{"compound": "AlBaGa5La3", "space_group": "Amm2", "method": "r2SCAN meta-GGA", "density [g/cm3]": 5.62, "formation energy with respect to competing phases [meV/atom]": 54, "cohesive energy (E_coh) [eV/atom]": 3.81, "D(EF) [per eV per atom]": 0.52}
{"compound": "perovskite-type BNdRh3", "method": "r2SCAN meta-GGA", "density [g/cm3]": 10.18, "formation energy with respect to competing phases [meV/atom]": -47, "D(EF) [per eV per atom]": 0.55}
{"compound": "Cd2Cl6Hg", "space_group": "R-3m", "method": "r²SCAN+rVV10", "density [g/cm3]": 4.73, "formation energy with respect to competing phases [meV/atom]": 10, "cohesive energy (E_coh) [eV/atom]": 2.48}
{"compound": "ILa3O4", "space_group": "P4/mmm", "method": "r²SCAN+rVV10", "density [g/cm3]": 6.11, "formation energy with respect to competing phases [meV/atom]": 7, "cohesive energy (E_coh) [eV/atom]": 6.69}
{"compound": "Pt2Al", "space_group": "Fm-3m", "method": "r²SCAN+rVV10", "density [g/cm3]": 14.53, "cohesive energy (E_coh) [eV/atom]": 6.16, "D(EF) [per eV per atom]": 0.32}
{"compound": "Ni8PPa2", "space_group": "Amm2", "method": "r2SCAN meta-GGA", "density [g/cm3]": 10.78, "formation energy with respect to competing phases [meV/atom]": 0, "cohesive energy (E_coh) [eV/atom]": 5.38, "D(EF) [per eV per atom]": 0.70}
{"compound": "AgCdSb2O7", "space_group": "Imma", "method": "r2SCAN meta-GGA", "density [g/cm3]": 6.97, "formation energy with respect to competing phases [meV/atom]": 23, "cohesive energy (E_coh) [eV/atom]": 3.90}
{"compound": "Co7Ga16Hf6", "space_group": "Fm-3m", "method": "r2SCAN meta-GGA", "density [g/cm3]": 10.19, "formation energy with respect to competing phases [meV/atom]": 60, "cohesive energy (E_coh) [eV/atom]": 4.39, "D(EF) [per eV per atom]": 0.60}
{"compound": "Ba2C6CaN6O6", "space_group": "R-3", "method": "r2SCAN meta-GGA", "density [g/cm3]": 3.63, "formation energy with respect to competing phases [meV/atom]": -16, "cohesive energy (E_coh) [eV/atom]": 6.03}
{"compound": "AsCoTa", "space_group": "Pnma", "method": "r2SCAN meta-GGA", "density [g/cm3]": 12.64, "cohesive energy (E_coh) [eV/atom]": 5.56, "D(EF) [per eV per atom]": 0.40}
{"compound": "benitoite-type BaGe3O9Ti", "method": "r2SCAN meta-GGA", "density [g/cm3]": 4.42, "formation energy with respect to competing phases [meV/atom]": 17, "cohesive energy (E_coh) [eV/atom]": 5.54}
{"compound": "Al6Sr", "space_group": "P4_2/mnm", "method": "r2SCAN meta-GGA", "density [g/cm3]": 2.91, "cohesive energy (E_coh) [eV/atom]": 3.44, "D(EF) [per eV per atom]": 0.287}
{"compound": "RaYbSbH", "space_group": "P4/nmm", "method": "r²SCAN+rVV10", "density [g/cm3]": 7.82, "formation energy with respect to competing phases [meV/atom]": 34, "cohesive energy (E_coh) [eV/atom]": 3.24}
{"compound": "Tl2Mg2Te3", "space_group": "R-3m", "method": "r²SCAN+rVV10", "density [g/cm3]": 6.59, "cohesive energy (E_coh) [eV/atom]": 2.94, "D(EF) [per eV per atom]": 0.035}
{"compound": "Li3NaO4Si", "space_group": "P1", "method": "DFT-LDA", "density [g/cm3]": 2.61}
{"compound": "Li2Sr2Ta3O10", "space_group": "I4/mmm", "method": "r2SCAN meta-GGA", "density [g/cm3]": 7.14, "formation energy with respect to competing phases [meV/atom]": 15, "cohesive energy (E_coh) [eV/atom]": 6.55, "D(EF) [per eV per atom]": 0.20}